First-principles data

- MgO, scandium-vacancy pair (Sc$_{Mg}$–V$_{Mg}$), charge +1, spin 1, about C2v symmetry, nucleus: Sc with 6 O at 2.04 to 2.18 Å, part of the defect, 4.6 Å from the atom with the most spin: PBEsol on HSE06 geometries (remark: transition-metal guests' couplings missed their lab check; HSE06, which gave the structure, may spread the hole too far) ⁴⁵Sc isotropic hfc constant -0.16 MHz, anisotropic hyperfine constant b of ⁴⁵Sc (A∥ = a + 2b) 0.18 MHz